DFT results

Crystal; Case; Theory; Remark; Result
aqueous cleavage of the Si-H bond of Si(OH)-H on an edge of a ten-atom cage cut from silicon and capped with H, as on a (100) face (a cluster model of silicon) by F⁻ with NH4⁺; 3 extra explicit H2O, [preassociated etchant] = 1 M, associative mechanism; ωB97M-V/SMD//B3LYP-D4; this method missed its lab check; "ΔG of the reactant complex vs. separated reactants (25 °C) 16.1 kJ/mol; free energy of the adduct intermediate relative to the isolated reactants at 25 °C 31.2 kJ/mol; ΔG_TS2 (Si-H breaking + H transfer, T = 25 °C, relative to the free reactants) 73.5 kJ/mol; Gibbs energy ΔG of the post-reactive complex relative to the reactants at infinite separation (25 °C) -46.8 kJ/mol"
a C dangling bond (backed by three Si, a C adatom over a second-layer C) near the interface of SiO2 on the polar faces of 4H-SiC (model 2); 0.5 Å into the amorphous SiO2 from interface 1, the Si face, (0001), of 4H-SiC against SiO2, total charge 0, reaction: C• + H2 → C-H + H; DFT (r2SCAN); "one path at one site in one model; the released atom ends up bonded, not free; the same calculation in HSE06 missed its lab check"; "ΔEIS vs. DB⁰ + H2(g) 0.41 eV; energy at the top of the minimum-energy path relative to the unreacted neutral dangling bond and isolated H2 0.65 eV; energy of the reaction-path end point relative to the neutral dangling bond and H2 at infinite separation -2.25 eV"
reaction Ni(dmap)2* → Ni(dmap)* + dmap* on Ni/Si-terminated NiSi(111) precovered with 2.6 H per nm²; 1.54 nm² cell, dmap: 1-dimethylamino-2-propoxide; RPBE//rev-vdW-DF2; the clean surface was searched harder than the layer; difference in gas-referenced transition-state energy between the covered and clean surfaces (covered − clean) 0.83 eV
hydroxylated wurtzite ZnO(10-10) slab with surface densities of 3.0 terminal OH, 3.0 bridging OH and 3.0 H2O per nm²; "surface O atom (bonded to 3 Zn, and to Mg of the adsorbate; 1.4 Å below the adsorbate-free surface's top heavy atom) beside the adsorbed product of the step O-H* + MgCp2 → O-Mg(C5H5)* + CpH, coverage 0.75 × 10¹⁴ cm⁻²"; HSE06 ΔSCF on r2SCAN+rVV10 geometries; "its lab check passed, but had no case like this; the product may have lower forms"; "binding energy Eb of the oxygen 1s level with respect to the vacuum level of the surface without adsorbates (calibrated to one measured line) 535.07 eV; O 1s BE shift from the substrate signal 0.12 eV"